Simulation summary

•Ga≡As3 defect near the Al2O3/In0.5Ga0.5As(110) interface, 1.2 Å into the In0.5Ga0.5As from interface 1, the upper (110) face of In0.5Ga0.5As against Al2O3, total charge 0, reaction: Ga• + NH3 → Ga-NH2 + H / HSE06 (remark: one path at one site in one model; the dangling bond's spin starts on another atom; the released atom ends up bonded, not free; not checked against measurements) / initial-state energy relative to the isolated neutral dangling bond and gas-phase NH3: 0.15 eV / energy at the top of the minimum-energy path relative to the unreacted neutral dangling bond and isolated NH3: 1.30 eV / energy of the final state with respect to the neutral dangling bond plus free NH3: -0.52 eV